dissociative electron attachment to gas-phase HfF3(OH) yielding HfF2(OH)⁻ + F
functional: B2GP-PLYP-D3(BJ)//ωB97X-D3(BJ)
remark: not checked against measurements
thermochemical threshold energy at 0 K: 5.98 eV

C2H⁻ + CN channel of dissociative attachment to HC3N in the gas phase, parent molecule: cyanoacetylene
functional: CCSD(T)//ωB97X-D3(BJ)
remark: not checked against measurements
thermochemical threshold energy at 0 K: 3.50 eV

gas-phase dissociative ionization e⁻ + GeH2(NCMe) → GeH2 + MeCN⁺ + 2 e⁻, NCMe: acetonitrile
functional: CCSD(T)//ωB97X-D3(BJ)
remark: not checked against measurements
thermochemical threshold energy at 0 K: 12.77 eV

gas-phase ion-pair formation e⁻ + TiMeF → TiMe⁺ + F⁻ + e⁻
functional: r2SCAN-D4//ωB97X-D3(BJ)
remark: not checked against measurements
thermochemical threshold energy at 0 K: 9.70 eV

the gas-phase dissociative electron attachment e⁻ + AlH(PH3) → AlH⁻ + PH3
functional: r2SCAN-D4//ωB97X-D3(BJ)
remark: not checked against measurements
thermochemical threshold energy at 0 K: -0.05 eV

gas-phase ion-pair formation e⁻ + MoOCl(OMe) → MoOCl⁻ + OCH3⁺ (rearranged) + e⁻
functional: r2SCAN-D4//ωB97X-D3(BJ)
remark: not checked against measurements; a ground state's spin is unsure
thermochemical threshold energy at 0 K: 10.17 eV

gas-phase electron-impact dissociative ionization e + ZnCl(NiPr2) → Zn(NiPr2)⁺ + Cl + 2e
functional: ωB97M-V//ωB97X-D3(BJ)
remark: not checked against measurements; a ground state's spin is unsure
thermochemical threshold energy at 0 K: 11.67 eV

gas-phase dissociative electron attachment e⁻ + GeCl4(NHMe2) → GeCl3(NHMe2) + Cl⁻
functional: PBE0-D3(BJ)//ωB97X-D3(BJ)
remark: not checked against measurements
thermochemical threshold energy at 0 K: -0.32 eV

gas-phase electron-impact dissociative ionization e + InH2F → InHF⁺ + H + 2e
functional: PBE0-D3(BJ)//ωB97X-D3(BJ)
remark: not checked against measurements
thermochemical threshold energy at 0 K: 10.51 eV

the gas-phase dissociative electron attachment e⁻ + Cu(O2CH) → Cu + O2CH⁻
functional: B2GP-PLYP-D3(BJ)//ωB97X-D3(BJ)
remark: not checked against measurements
thermochemical threshold energy at 0 K: 0.09 eV

gas-phase dissociative ionization e⁻ + ZrMe2 → ZrMe + CH3⁺ + 2 e⁻
functional: CCSD(T)//ωB97X-D3(BJ)
remark: not checked against measurements; a ground state's spin is unsure; spin-contaminated
thermochemical threshold energy at 0 K: 12.65 eV

electron-impact dissociative attachment of OCH3 gas forming CH3 and O⁻, parent molecule: methoxy radical
functional: r2SCAN-D4//ωB97X-D3(BJ)
remark: not checked against measurements
thermochemical threshold energy at 0 K: 2.40 eV

gas-phase EI fragmentation pathway SeOBr + e⁻ → SeBr + O⁺ + 2e⁻
functional: ωB97M-V//ωB97X-D3(BJ)
remark: not checked against measurements
thermochemical threshold energy at 0 K: 17.53 eV

gas-phase dissociative ionization e⁻ + Ge(OH)(acac) → Ge(acac) + OH⁺ + 2 e⁻, acac: acetylacetonato
functional: PBE0-D3(BJ)//ωB97X-D3(BJ)
remark: not checked against measurements
thermochemical threshold energy at 0 K: 17.21 eV

the gas-phase dissociative electron attachment e⁻ + SiF2I2 → SiFI2 + F⁻
functional: PBE0-D3(BJ)//ωB97X-D3(BJ)
remark: not checked against measurements
thermochemical threshold energy at 0 K: 2.95 eV

gas-phase dissociative electron attachment e⁻ + Ti(OMe)3(SMe) → Ti(OMe)2(SMe) + OCH3⁻
functional: r2SCAN-D4//ωB97X-D3(BJ)
remark: not checked against measurements
thermochemical threshold energy at 0 K: 2.76 eV